We ran MACE-MPA-0 (machine-learned potential) on the neutral point defect Ru_Sb in Ru3Sb (Pm-3m) (supercell of 32 atoms, under antimony-rich conditions) and found that its formation energy is -0.8 eV.

We ran GGA-PBEsol on a neutral Rh-on-Sc antisite in B2 ScRh (Pm-3m) (32-atom cell, Rh-rich) and found that its formation energy is 0.2 eV.

We ran r2SCAN+D4 on the neutral point defect Zn_In in IGZO (InGaZnO4) (Imma) (28-atom host supercell, chemical potentials taken from the elemental phases) and found that its formation energy is 2.1 eV.

We ran GGA-PBEsol on a neutral In-on-Ga antisite in In3GaN4 (P3m1) (32-atom cell, from the pure elements) and found that its formation energy is 0.7 eV.

When a neutral Ta vacancy in VTaC2 (R-3m) (28-atom cell, from the pure elements) is calculated with PET-OMAD-S (machine-learned potential), the formation energy is 4.3 eV.

We ran rev-vdW-DF2 on the neutral point defect V_Te in MoSeTe (P-6m2) (24-atom host supercell, chemical potentials taken from the elemental phases) and found that its formation energy is 2.3 eV.

When a neutral Sb vacancy in a sheet of AsSbSTe2 (under +1.6% of biaxial strain in its plane, 35-atom cell, from the pure elements) is calculated with PET-OMat-S (machine-learned potential), the formation energy is 1.0 eV.

When the neutral point defect Li_i in Li4RhH4 (I4/m) (36-atom host supercell, chemical potentials taken from the elemental phases) is calculated with AM05 (remark: doubtful: it includes the strain energy of another functional's geometry), the formation energy is 1.6 eV.

When the neutral point defect P_Al (next to 4 As) in ordered Al0.75In0.25P0.25As0.75 (Amm2) (32-atom host supercell, chemical potentials taken from the elemental phases) is calculated with SevenNet-l3i5 (machine-learned potential), the formation energy is 1.9 eV.

When the neutral point defect V_Ca in Sr2CaO3 (P-3m1) (-2.4% biaxial strain in the (0001) plane (cubic {111}), 24-atom supercell, referenced to the pure elements) is calculated with PBE+D3(BJ) (remark: doubtful: it includes the strain energy of another functional's geometry), the formation energy is 8.7 eV.

When the neutral point defect Te_Sb in antimony telluride (Sb2Te3) (R-3m) ((0001) biaxial strain ε = -1%, 35-atom cell, Sb-rich limit) is calculated with PET-OMat-S+D3(BJ) (machine-learned potential), the formation energy is 0.9 eV.

When a neutral Te vacancy (site 2 of 2) in InTe (P-6m2) (32-atom cell, Te-rich) is calculated with PBEsol+D3(BJ) (remark: doubtful: it includes the strain energy of another functional's geometry), the formation energy is 2.5 eV.

We ran GGA-PBEsol on a neutral B vacancy (site 4 of 5) in Al3B5N8 (Cm) (32-atom cell, from the pure elements) (remark: doubtful) and found that its formation energy is 7.2 eV.

When the neutral point defect Pt_i in orthorhombic platinum silicide (supercell of 32 atoms, under silicon-rich conditions) is calculated with optB88-vdW (remark: doubtful: it includes the strain energy of another functional's geometry), the formation energy is 4.3 eV.

When the neutral point defect Li_i in TaNbO5 (Pm) (28-atom host supercell, chemical potentials taken from the elemental phases) is calculated with GGA-PBEsol (remark: doubtful: it includes the strain energy of another functional's geometry), the formation energy is -1.9 eV.

When the neutral point defect V_Se (3-fold site) in Sb2Se2Te (R3m) (biaxially strained by +3% in the (0001) plane, supercell of 35 atoms, pure-element chemical potentials) is calculated with PBE+D3(BJ) (remark: doubtful), the formation energy is 1.7 eV.